According to DFT-r2SCAN, O2 S1 Y2 in Immm has a bulk modulus K of 103 GPa. According to r2SCAN+rVV10, scandium telluride (Sc$_3$Te$_4$) in Cmmm has a bulk modulus K of 53 GPa. At the r2SCAN+rVV10 level, ZrSbPS2 in R3m shows a bulk modulus K of 30 GPa. According to r2SCAN+rVV10, Ag2 Se1 Si1 Te2 in Cmc2$_1$ has a bulk modulus K of 49 GPa. According to DFT-PBEsol, CaPt2Sn3 in Pn-3m has a bulk modulus K of 96 GPa. At the r2SCAN+rVV10 level, Al1 As1 Be7 Te7 in Pmm2 shows a bulk modulus K of 63 GPa. According to r2SCAN+rVV10, Ge30Sb7 in P2/m has a bulk modulus K of 54 GPa. According to DFT-r2SCAN, cesium copper thorium selenide (CsCuThSe$_3$) in Cmcm has a bulk modulus K of 30 GPa. According to r2SCAN+rVV10, B1 In1 Li2 S3 in Pnma has a bulk modulus K of 35 GPa. At the DFT-r2SCAN level, sodium niobium oxide (NaNb$_2$O$_4$) in Pnnm shows a bulk modulus K of 109 GPa. At the DFT-r2SCAN level, Ga7Se10 in R32 shows a bulk modulus K of 25 GPa. According to r2SCAN+rVV10, rubidium sodium oxide (RbNa$_3$O$_2$) in R-3m has a bulk modulus K of 24 GPa. At the DFT-r2SCAN level, Cu3AsS4 in Pmn21 shows a bulk modulus K of 82 GPa. According to DFT-r2SCAN, Sc2HfFe5Co in P-3m1 has a bulk modulus K of 134 GPa. At the r2SCAN+U level, barium bismuth oxide (Ba$_2$Bi$_2$O$_5$) in Pbam shows a bulk modulus K of 71 GPa. At the r2SCAN+rVV10 level, cadmium indium selenide (CdIn$_2$Se$_4$) in P4$_1$22 shows a bulk modulus K of 64 GPa. At the DFT-r2SCAN level, gold aluminum oxide (Au$_2$AlO$_2$) in R-3m shows a bulk modulus K of 179 GPa. According to r2SCAN+rVV10, Sb1 Sc3 Se6 in C2/m has a bulk modulus K of 48 GPa. According to DFT-r2SCAN, gold chromium telluride (AuCrTe$_4$) in P2$_1$/c has a bulk modulus K of 49 GPa. According to DFT-r2SCAN, CsPt$_2$Cd$_3$ intermetallic in Cmcm has a bulk modulus K of 52 GPa. According to r2SCAN+rVV10, potassium copper selenide (KCuSe) in P6$_3$/mmc has a bulk modulus K of 43 GPa. According to DFT-r2SCAN, LaTa3O9 in P21/m has a bulk modulus K of 139 GPa. According to DFT-PBEsol, CaB2C2 in P4/mbm has a bulk modulus K of 140 GPa. At the DFT-r2SCAN level, LiCoAl$_2$ intermetallic in Fm-3m shows a bulk modulus K of 113 GPa.